Simulation summary

[r2SCAN meta-GGA] hexagonal ScTiPt [P-62m]: volume = 19 Å³ per atom
[HSE06 hybrid DFT] tetragonal Zr2PtGa2 [P4/mbm]: density of states within about 0.2 eV of the Fermi level = 0.217 states/eV per atom
[optB88-vdW] trigonal HfZrCN [P3m1]: density of states within about 0.4 eV of the Fermi level = 0.226 states/eV per atom
[r2SCAN meta-GGA] monoclinic PdCuP2O7 [C2], neutral vacancy on the O sublattice (site 1 of 4), 33-atom cell, from the pure elements (remark: not the ground state; doubtful: it includes the strain energy of another functional's geometry): formation energy = 4.0 eV
[HSE06+D3(BJ)] monoclinic MgSc2Br6 [C2/m], nanosheet, 3 layers: theoretical band gap = 0.0 eV
[r2SCAN meta-GGA] Zr2IrPtGaAl [Amm2]: mean distance from Ir to its 11 nearest neighbours = 2.865 Å
[HSE03] tetragonal Ba2ScPd4Sn3 [P-4m2], neutral Sc-on-Pd antisite defect (site 3 of 3), 30-atom cell: density of states within about 0.4 eV of the Fermi level = 0.525 states/eV per atom
[PET-OMAD-S (machine-learned potential)] tetragonal Sr2SnSb2 [P4/mbm], (100) surface, 16.4 Å film: surface energy = 0.4 J/m²
[WC] cubic VRhSb [F-43m], (110) surface, 10.6 Å film: net magnetic moment = 0.3 μB per atom
[DFT-LDA] hexagonal TiPdGe [P-6m2], (11-20) surface, 10.6 Å film (remark: doubtful: it includes the strain energy of another functional's geometry): surface energy = 2.0 J/m²
[PET-MAD-S 1.6 (machine-learned potential)] YGeS [I4/mmm], In substituting for Ge, 1 in 10: substitution energy = 0.3 eV
[HSE06 hybrid DFT] tetragonal Y2VAsO8 [I-4m2], (100) surface, 10.6 Å film: surface energy = 0.6 J/m²
[HSE06 hybrid DFT] hexagonal Ti2TlC [P6_3/mmc], B replacing C, 1 in 8: density of states within about 0.4 eV of the Fermi level = 0.268 states/eV per atom
[r2SCAN meta-GGA] orthorhombic CdZnS2 [Pmn2_1], (100) surface, 5.9 Å film: surface energy = 0.5 J/m²
[GGA-PBEsol] monoclinic Y2TaNbN4O2 [C2]: mean electron effective mass = 0.40 electron masses
[SevenNet-l3i5 (machine-learned potential)] orthorhombic Y3Si [Pnma], (010) surface, 13.6 Å film: surface energy = 0.7 J/m²
[r2SCAN meta-GGA] orthorhombic PtZnCo7 [Imm2]: density of states within about 0.4 eV of the Fermi level = 0.787 states/eV per atom, spin polarisation near the Fermi level = -68.13 %, largest spin moment on one atom = 1.880 μB
[r2SCAN meta-GGA] Sr2Zn3Al5 [P-4m2], neutral Zn-on-Al antisite (site 2 of 4), 30-atom cell, from the pure elements: formation energy = 0.0 eV
[GGA-PBEsol] hexagonal SrAgP [P6_3/mmc]: formation energy = -0.8 eV per atom
[r2SCAN meta-GGA] SrAuZn3 [I4mm]: lattice constant a = 4.315 Å, lattice constant c = 11.07 Å
[r²SCAN+rVV10] monoclinic Mg3S2Se [Cc], neutral vacancy on the S sublattice (site 2 of 2), 48-atom cell, from the pure elements: formation energy = 4.9 eV
[GGA-PBEsol] PtNi2Ga [I-4m2]: density of states within about 0.4 eV of the Fermi level = 1.180 states/eV per atom
[r2SCAN meta-GGA] Sr2Pt2InSn3 [P1]: density of states within about 0.4 eV of the Fermi level = 0.337 states/eV per atom
[PET-OMAD-S (machine-learned potential)] orthorhombic Si2GeSn [Ama2]: formation energy = 0.1 eV per atom